First-principles data

compound & case & theory & remark & quadrupole coupling C_Q of ¹¹⁵In [MHz] \\
\hline
amorphous InGaZnO4 (cooled at 270 K/ps) & In atom (bonded to 6 O at 2.11 to 2.22 Å), defect-free, quenched sample 4 & HSE06 on r²SCAN geometries & such values missed their lab check, which had only other elements; a learned potential made the glass & 179 \\